First-principles data

alpha-silicon nitride (#159), As at the Si position (AsSi), Wyckoff position 6c, coordinated by 4 N at an average distance of 1.74 Å; r²SCAN (remark: this charge state isn't settled); d_min(As–N), q = -5: 1.90 Å; As off-site displacement, q = -5: 2.79 Å